Calculated properties

## β-Si3N4 in P63/m, Ti on Si's site next to a vacancy of N, on the N site with 3 Si neighbours at a mean 1.73 Å, net spin 0 μB at charge +3 and 1 μB at charge +2, in a metastable form at charge +2
HISS results
remark: it has rearranged away from the named sites; one charge is never the lowest (negative U); this method missed its lab check
transition level above valence band (+3/+2): 1.45 eV
transition level below conduction band (+3/+2): 5.18 eV

## A-La2O3, Ni substitutional on La, charge +1, spin 2, about Cs symmetry, nucleus: La with 7 O at 2.32 to 2.68 Å, 5.97 Å from the atom with the most spin
hybrid DFT (HSE06) results
remark: hardly checked against measurements for such a metal; a lower, rearranged state exists; the isotropic part lacks core polarization
principal ¹³⁹La hyperfine value (smallest in size): -6.96 MHz
principal ¹³⁹La hyperfine value (middle in size): -6.96 MHz
principal ¹³⁹La hyperfine value (largest in size): 14.0 MHz

## gaseous GeF4(SMe2), name: (dimethyl sulfide)tetrafluorogermanium
binary-encounter-Bethe (BEB) theory on Hartree-Fock orbitals with an ωB97M-V threshold results
remark: this method missed its lab check
peak total electron-impact ionization cross section: 14.0 Å²

## the reaction CH3OH* → CH3O* + H* on Ru(0001) precovered with 2.9 PF3 per nm², 1.02 nm² cell
r2SCAN+rVV10//rev-vdW-DF2 results
remark: the same calculation in rev-vdW-DF2 missed its lab check on clean surfaces' barriers; any barrier to entering the layer is left out
energy of the transition state relative to the gas-phase reactant: -0.11 eV

## low-cristobalite SiO2(101) carrying 4.9 single silanol (≡Si–OH) sites per nm², etch step (*O)3Si(CH3) + CF3(g) → (*O)3Si(CH2•) + CHF3(g) (CF3• taking H), 1.63 nm² cell
HSE06-D3(BJ)//r2SCAN+rVV10 results
calculated gap of the thin slab with its surface states (before the step): 7.57 eV
highest occupied level of the slab (before the step, relative to vacuum): -8.83 eV
lowest unoccupied level of the slab (before the step, relative to vacuum): -1.27 eV
calculated gap of the thin slab with its surface states (at the transition state): 3.06 eV
calculated gap of the thin slab with its surface states (after the step, with any gaseous product gone): 4.04 eV
highest occupied level of the slab (after the step, with any gaseous product gone, relative to vacuum): -6.93 eV

## Mn at the Σ11 (113)[1-10] symmetric tilt grain boundary in bcc Mo, substituting for Mo, 1.01 solute atoms per nm²
r2SCAN + Landauer transport results
remark: this method missed its lab check on pure metals' clean boundaries; what a magnetic solute adds depends strongly on the functional; the functionals differ on the solute's moment; may not be converged
specific resistance of one spin channel alone (spin up): 1.81 fΩ m²
specific resistance of one spin channel alone (spin down): 1.77 fΩ m²

## an O vacancy with added H near the interface of amorphous Al2O3 on ZnO(11-20), 0.5 Å into the ZnO from interface 1
hybrid DFT (HSE06) results
remark: one site in one model; the passivant doesn't stay bonded at the defect; its depth differs with its charge; not checked against measurements
binding energy (positive if bound) relative to interstitial H 5.5 Å into the ZnO (Fermi level at the VBM of ZnO): 1.22 eV
binding energy (positive if bound) relative to interstitial H 5.5 Å into the ZnO (Fermi level at mid-gap of ZnO): 1.22 eV

## B2Nb in P6/mmm, hexagonal, Os substitutional on B
optB86b-vdW on r2SCAN geometries results
remark: not checked against measurements
solution energy (against bulk Os and bulk B): 3.66 eV

## ZrO2 in P42/nmc, cleavage on the (001) plane, tetragonal structure, cut between atomic planes 0.56 Å apart, with O outermost on both sides
DFT (r2SCAN) results
rigid separation energy (at a rigid opening of 0.15 Å): 0.124 J/m²
rigid separation energy (at a rigid opening of 0.3 Å): 0.415 J/m²
rigid separation energy (at a rigid opening of 0.45 Å): 0.773 J/m²
rigid separation energy (at a rigid opening of 0.6 Å): 1.138 J/m²
rigid separation energy (at a rigid opening of 0.8 Å): 1.580 J/m²
rigid separation energy (at a rigid opening of 1.05 Å): 2.022 J/m²

## amorphous In-Zn oxide (In:Zn = 1:3), 11 O atoms (those within 4 Å of the defect) at an O vacancy (charge +2; the missing O was bonded to 2 In and 1 Zn; nearest metals In at 2.4 Å, In at 2.4 Å, Zn at 2.7 Å, Zn at 3.0 Å and Zn at 3.4 Å)
DFT (r2SCAN) results
remark: not checked against measurements; a learned potential made the glass; without the cell's charged background, about 0.2 eV higher per unit of positive charge
mean initial-state O 1s binding-energy shift (relative to the same atoms without the defect): -0.04 eV

## an adatom of Al on free-standing monolayer SnS (puckered)
hybrid DFT (HSE06) results
remark: such sites, shapes and spins missed their lab check
height of the Al atom above the sheet's outer atomic plane (charge -2): 1.18 Å
Bader charge of the Al atom (charge -2): 0.70 e

## interstitial O near the interface of amorphous Al2O3 on amorphous In3GaZn2O8, 2.6 Å into the amorphous In3GaZn2O8 from interface 2, bonded to 1 O + 1 Zn at charge +1, bonded to 1 Ga + 1 In + 1 Zn at charge -2
hybrid DFT (HSE06) results
remark: one site in one model
net spin moment (charge state +1): 1 μB
length of the O atom's shortest bond, to O (charge state +1): 1.293 Å
intrinsic atomic orbital (IAO) charge of the O atom (charge state +1): -0.29 e
largest Hirshfeld spin of one atom, on O (charge state +1): 0.50 μB

## C in Fd-3m, W on C's site, net spin 2 μB at charge 0 and 1 μB at charge -1
HISS results
remark: this method missed its lab check
transition level above valence band (0/-1): 4.81 eV
transition level below conduction band (0/-1): 1.20 eV

## amorphous Ga-Zn mixed oxide with a molar Ga-to-Zn ratio of 1:1, H atom (neighbours Ga at 1.66 Å (which has 3 O), Zn at 1.73 Å (3 O); nearest O at 2.83 and 2.86 Å) at an O vacancy holding two H (charge +2; as one H on metal and a hydroxyl; the missing O was bonded to 2 Ga and 1 Zn; nearest metals Zn at 1.7 Å, Ga at 1.8 Å, Ga at 3.0 Å, Ga at 3.1 Å and Ga at 3.6 Å)
LAK on r2SCAN geometries results
remark: such values missed their lab check, which had only other elements; a learned potential made the glass; includes a lasting rearrangement of the glass
quadrupole coupling C_Q of ²H: 0.068 MHz
field-gradient asymmetry η: 0.42

## gas-phase dissociation Y(OEt)3 → Y(OEt)2 + OEt
ωB97M-V//ωB97X-D3(BJ) results
remark: not checked against measurements; a structure keeps a stray imaginary mode
bond dissociation energy at 0 K: 4.72 eV

## Re in P63/mmc, hexagonal, (0001) intrinsic stacking fault of type I2 with an F interstitial
PBEsol on r2SCAN geometries results
remark: not checked against measurements
segregation energy (on the lowest site in the fault, negative if bound): -0.803 eV

## out-diffusion of F at the ε-TaN(10-11) surface terminated by N, the most weakly bound atom of an adsorbed layer of 4.8 F atoms/nm² (4 per cell), with the others left on the surface, from its most stable site 2.15 to 4.3 Å deep to that up to 2.15 Å deep
RPBE + harmonic transition-state theory on rescaled rev-vdW-DF2 geometries and vibrations results
remark: not checked against measurements; the saddle leads to a state with a displaced host atom
log10 of the rate constant in s⁻¹ (200 °C): 3.1
log10 of the rate constant in s⁻¹ (300 °C): 4.8
log10 of the rate constant in s⁻¹ (400 °C): 6.1

## Al on Si's site with added H near the interface of nitrided SiO2 on 4H-SiC(11-20), 2.1 Å into the 4H-SiC from interface 1
hybrid DFT (HSE06) results
remark: one site in one model; its depth differs with its charge; not checked against measurements
passivation reaction energy (negative if exothermic) exchanging atoms with H2 molecules (Fermi level at mid-gap of 4H-SiC): -0.73 eV

## rhombohedral Sb2Te3 in R-3m, rhombohedral, interstitial Pd atom, with the pure elements as reservoirs
hybrid DFT (HSE06) results
remark: an unsure finite-size correction; a lower state may be missing; a hybrid suits this metal reservoir poorly; not checked against measurements
formation energy with Fermi level in mid gap: -0.12 eV
most stable charge with Fermi level in mid gap: 0.00 e
formation energy with Fermi level at valence band top (charge 0): -0.12 eV

## Si adatom on Ni/Si-terminated δ-Ni2Si(001), ideal cut, lowest-energy termination
DFT-PBEsol results
remark: the same calculation in r2SCAN missed its lab check on pure metals' adatoms; its lowest form is Si on Ni's site plus Ni adatom; this ideal face wouldn't be stable in equilibrium
migration barrier (along [010]): 0.63 eV
activation energy of diffusion, formation plus migration (along [010], stoichiometric crystal at 300 °C): 1.44 eV
migration barrier counted from the lowest metastable state on its path (along [010]): 0.63 eV
saddle-point energy relative to the unreconstructed defect (along [010]): 0.58 eV
migration barrier (across [010]): 0.82 eV
activation energy of diffusion, formation plus migration (across [010], stoichiometric crystal at 300 °C): 1.63 eV

## amorphous H12Si108 (a-Si:H, 10 at.% H), reaction Si-H + HBr → Si-Br + H2 of one molecule with one Si-H bond, at one 1.5 Å bond picked for a low product, with the attacked Si bonded to 1 H and 3 Si, and the leaving H to 1 Si
r2SCAN on r2SCAN+rVV10 geometries results
remark: not checked against measurements; a learned potential made the glass; some cells of the glass have a lower form
energy of the molecule beside the bond before it reacts (relative to the free gas and the empty glass): 0.61 eV

## the gas-phase ligand exchange SiH3F + BH3 → SiH4 + BH2F
ωB97M-V//ωB97X-D3(BJ) results
remark: not checked against measurements
reaction enthalpy at 298 K: -25.8 kJ/mol
Gibbs energy of reaction at 100 °C and 1 bar: -25.9 kJ/mol
Gibbs energy of reaction at 200 °C and 1 bar: -25.8 kJ/mol
Gibbs energy of reaction at 300 °C and 1 bar: -25.7 kJ/mol
Gibbs energy of reaction at 400 °C and 1 bar: -25.5 kJ/mol

## α-Al2O3(1-102) (hydroxylated, terminal OH 4.1/nm², bridging OH 4.1/nm²), ordered monolayer of the aminosilane C12H29NSi (O-H* + R-SiMe2(NMe2) → O-SiMe2R* + HNMe2, R = octyl)
optB88-vdW on rev-vdW-DF2 geometries results
remark: not checked against measurements; a small difference, which magnifies errors
reaction energy per added molecule (on going from 2.05 to 2.74 per nm², negative if favourable): -1.0 eV

## an extra B atom in amorphous Ti35Si22N43, in one cell, at the most stable site, with nearby atoms N 1.48, Si 2.05, Si 2.14, Ti 2.26, Ti 2.33, Ti 2.52, Ti 2.88 Å away, without zero-point energy
RPBE on rescaled r2SCAN geometries results
remark: not checked against measurements; a learned potential made the glass
solution energy at the most stable site (per atom, from α-rhombohedral B): 0.13 eV

## gas-phase ligand exchange Ni(CH2CHCH2)Cp + Ga(CH3)3 → Ni(CH3)Cp + Ga(CH2CHCH2)(CH3)2
ωB97M-V//ωB97X-D3(BJ) results
remark: not checked against measurements
reaction enthalpy at 298 K: 105.4 kJ/mol
Gibbs energy of reaction at 100 °C and 1 bar: 86.5 kJ/mol
Gibbs energy of reaction at 200 °C and 1 bar: 81.8 kJ/mol
Gibbs energy of reaction at 300 °C and 1 bar: 77.1 kJ/mol
Gibbs energy of reaction at 400 °C and 1 bar: 72.5 kJ/mol

## amorphous In-Zn mixed oxide with a molar In-to-Zn ratio of 2:1, Zn atom (bonded to 4 O; 2.66 Å from the defect) at interstitial H (charge +1; as a hydroxyl; nearest metals Zn at 2.5 Å, In at 2.6 Å, In at 2.6 Å, Zn at 2.7 Å and In at 2.8 Å)
LAK on r2SCAN geometries results
remark: such values missed their lab check; a learned potential made the glass
quadrupole coupling C_Q of ⁶⁷Zn: 21.4 MHz

## Si(110), with one H on each top Si atom, etch step (*Si)(*SiH)2Si• + Br2(g) → (*Si)(*SiH)2SiBr + Br(g) (the dangling bond taking Br from Br2), 1.25 nm² cell
HSE06-D3(BJ)//r2SCAN+rVV10 with a CCSD(T) cluster correction results
remark: not checked against measurements
desorption energy of the gaseous product: 0.27 eV

## the gas-phase ligand exchange HfH3F + BH3 → HfH4 + BH2F
collision-limit rate theory on PW6B95-D3(BJ)//ωB97X-D3(BJ) results
remark: not checked against measurements; no saddle was found, and the real rate may be far lower; the pair may be trapped as a complex
log10 of an upper bound on the rate constant in cm³ molecule⁻¹ s⁻¹ (100 °C, high-pressure limit): -23.4
log10 of an upper bound on the rate constant in cm³ molecule⁻¹ s⁻¹ (200 °C, high-pressure limit): -20.4
log10 of an upper bound on the rate constant in cm³ molecule⁻¹ s⁻¹ (300 °C, high-pressure limit): -18.4
log10 of an upper bound on the rate constant in cm³ molecule⁻¹ s⁻¹ (400 °C, high-pressure limit): -17.1

## the aqueous cleavage of the Si-N bond of SiH(OH)2-NHSiH3 (a cluster model of silicon nitride) by HO2⁻ (keeping its O-O bond), 3 further explicit waters, etchant at 1 mol/L, associative path
ωB97M-V/SMD//B3LYP-D4 results
remark: this method missed its lab check
electronic energy of the reactant complex relative to the separated reactants: -71.4 kJ/mol
electronic energy of the first transition state relative to the separated reactants (Si-O forms): -49.4 kJ/mol
electronic energy of the first intermediate relative to the separated reactants (adduct): -66.1 kJ/mol
electronic energy of the second transition state relative to the separated reactants (H transfer): -36.4 kJ/mol
electronic energy of the second intermediate relative to the separated reactants (adduct): -53.7 kJ/mol
electronic energy of the third transition state relative to the separated reactants (Si-N breaks): -50.2 kJ/mol

## amorphous Ga-Zn mixed oxide with a molar Ga-to-Zn ratio of 1:2, O atom (bonded to 1 Ga and 3 Zn; 2.58 Å from the defect) at an O vacancy with one H 3.9 Å away (charge -1; as H on metal; the missing O was bonded to 4 Zn; the metals nearest to the vacant site are Zn at 1.6 Å, Zn at 1.8 Å, Zn at 1.9 Å, Zn at 2.1 Å and Zn at 2.9 Å)
HSE06 on r2SCAN geometries results
remark: such values missed their lab check; a learned potential made the glass; it may ionize in a larger cell; metals trap two of the electrons, and in HSE06 such forms are almost never as stable as charge +1
quadrupole coupling C_Q of ¹⁷O: -3.42 MHz

## O vacancy with 2 N in place of 2 O beside it near the interface of amorphous SiO2 on β-Ga2O3(-201), 1.0 Å into the β-Ga2O3 from interface 1
hybrid DFT (HSE06) results
remark: one site in one model; involves a charge at which two N have bonded as N2 or its anion; the defect moves or rebonds away from this site; this method missed its lab check
isotropic N-14 hyperfine coupling of the atom with the most spin (charge state +3): 25.2 MHz

## initially bare TiN(100), then modified (added F: 1.4 per nm²), recoil ejection of TiF from the surface, kick along the outward normal to the group TiF as a whole, which has 5 Ti-N bonds to the surface and whose Ti lies 1.83 Å below the highest atom, 0.71 nm² cell at 0 K, one trajectory after a recoil of 8.762 eV
r2SCAN molecular dynamics results
gain in potential energy (at 10.25 fs): 0.71 eV
gain in potential energy (at 22 fs): 2.44 eV
gain in potential energy (at 35.47 fs): 4.57 eV
gain in potential energy (at 51.57 fs): 5.73 eV
gain in potential energy (at 74.03 fs): 6.93 eV
gain in potential energy (at 104.9 fs): 7.51 eV